DFT results

monoclinic MnAsTe3 [C2/m]
functional: rev-vdW-DF2
mean density of states in a window of roughly ±0.2 eV centred on EF: 0.550 states/eV per atom
max. atomic spin moment ms: 2.658 μB